Within GW (G0W0 from PBE), TlCl (thallium monochloride) (Cmcm, #63) is found to have a calculated lowest direct band-gap energy E_dir of 3.500 eV. Measurements on TlCl (Pm-3m) find a smallest direct gap of 3.42 eV.
ZnNiMg (Imma, #74) was studied in SevenNet-l3i5 (machine-learned potential), where its lowest Γ-point phonon frequency excluding acoustic modes (imaginary reported as negative) equals 52.86 cm^-1.
NbAs (I41md) (+3.6% uniaxial strain along [001]) was studied in TPSS, where its energy difference ΔE with respect to the unstrained lattice equals 10.39 meV/atom and its σ_uniaxial (tensile > 0) equals 5.207 GPa.
Within GGA-PBEsol, ordered FeSn₀.₂₅Si₀.₇₅ (R3, #146) is found to have a density of 7.332 g cm⁻³, an average distance from each atom to its closest neighbor of 2.327 Å, an a of 6.408 Å, a length of lattice vector c of 8.147 Å and a mean distance between the tin site and the 13 closest atoms of 2.679 Å.
Within GGA-PBE, Ti₂AgLaO₆ (P4/mmm, #123) is found to have a Voigt–Reuss–Hill shear modulus of 79.73 GPa, an aggregate Young's modulus Y (VRH) of 208.9 GPa, a c11 of 311.8 GPa, a c12 of 97.38 GPa and a c13 of 134.2 GPa.
Within GGA-PBEsol, ordered NaTa₀.₅Nb₀.₅O₃ (R3, #146) is found to have a mean atomic volume of 12 Å3/atom.
ordered CdSnS₁.₅Se₀.₅ (Pm, #6) was studied in MACE-MPA-0 (machine-learned potential), where its ΔE_f equals -0.5 eV/atom.
GaCaLi (P-6m2, #187) was studied in PET-OMat-S (machine-learned potential), where its Voigt–Reuss–Hill shear modulus equals 14.50 GPa, its aggregate Young's modulus Y (VRH) equals 36.77 GPa, its c11 equals 52.67 GPa, its c12 equals 23.18 GPa, its c13 equals 15.89 GPa and its c33 equals 32.53 GPa.
A sheet of CoNiO4 (-2% uniaxial strain along a shortest lattice vector) was studied in PET-OMat-S (machine-learned potential), where its energy difference ΔE with respect to the unstrained lattice equals 3.961 meV/atom and its uniaxial stress (tension positive) equals -2.796 N/m.
Within HSE, TiSi2O6 (C222) (on the lattice of GeSi2O6) is found to have a calculated electronic band gap of 6.3 eV.
Within GGA-PBEsol, AgBi2S3Br (P21/m) (+2.4% uniaxial strain along [100], other dimensions held) (remark: doubtful) is found to have a hole effective mass (harmonic mean over directions) of 0.530 m0.
AlVO4 (I-4m2) (-0.5% biaxial strain in the (100) plane) was studied in PBE0, where its calculated electronic band gap equals 2.3 eV.